DFT results

| compound | space group | case | theory | remark | result |
|---|---|---|---|---|---|
| CsZnBr$_3$(1 1 0) slab | C2/m | thickness t = 7.7 Å | HSE12s | - | E$_{vac}$ − E$_{VBM}$ 7.42 eV |
| Ca$_4$AgAu$_2$Bi | R$\bar{3}$m | - | r²SCAN | - | crystal density 6.803 g/cc; average distance from each atom to its closest neighbor 3.090 Å; lattice parameter along the a axis 5.104 Å; cell length c 28.27 Å; average distance from Ag to its 8 nearest neighbors 3.220 Å; average distance from Au to its 8 nearest neighbors 3.181 Å |
| Nb$_2$BGe | P6$_3$/mmc | silicon-for-germanium substitution, 1 of 8 replaced | r²SCAN | doubtful | substitutional energy 0.00 eV |
| Sr2Rh3Sb4 | Fmmm | (110) surface, 10.3 Å film | GGA-PBEsol | - | surface energy 1.01 J/m2 |
| Ag$_9$Cu | Pmmm | - | r²SCAN | - | lattice parameter along the a axis 2.855 Å; b 4.021 Å; cell length c 14.58 Å |
| NaO$_4$I(0 0 1) slab | C2/c | thickness t = 11.7 Å | r²SCAN | - | average distance from each atom to its closest neighbor 1.890 Å; vertical distance between the film's topmost and bottommost nuclei 10.88 Å; smallest interatomic separation 1.770 Å |
| ZrSn$_3$Te$_7$S | Pm | - | HSE06+D3(BJ) | doubtful: it includes the strain energy of another functional's geometry | E$_{form}$ -0.36 eV/atom |
| MnAg$_7$AuCu$_2$ | Cm | - | r²SCAN | - | calculated VBM–CBM gap 0.00 eV |
| La$_3$Te$_2$S(10$\bar{1}$0) slab | P$\bar{3}$m1 | thickness t = 11.2 Å | HSE | doubtful: it includes the strain energy of another functional's geometry | surface energy 0.95 J/m2 |
| GdSnO | P4/nmm | - | PBEsol+D3(BJ)+U+SOC | doubtful | average DOS within approximately ±0.4 eV of the Fermi level 0.249 states/eV per atom |
| HfTiMoCo | F-43m | (110) surface, 8.8 Å film | MS-B86bl | - | WF 4.18 eV |
| Ga$_2$SbBi | P$\bar{4}$m2 | neutral gallium antisite on the antimony site, 32 atoms/cell | HSE | - | calculated energy gap between occupied and unoccupied states 0.000 eV |
| Sr$_2$Pt$_2$GaSn$_3$ | P1 | - | r²SCAN | - | calculated VBM–CBM gap 0.00 eV |
| PtTeSe$_4$ | C2/m | 2D sheet, thickness of 3 layers | DFT-LDA | - | average DOS within approximately ±0.2 eV of the Fermi level 0.223 states/eV per atom |
| CaGa$_4$O$_7$ | C2/c | molybdenum-for-gallium substitution (site 2 of 2), 1 of 16 replaced | HSE | doubtful: two programs disagree under PBEsol | max. atomic spin moment m$_s$ 0.628 μB |
| In$_5$GaP$_4$Sb$_2$ | C222 | - | optB88-vdW | - | calculated energy gap between occupied and unoccupied states 0.000 eV |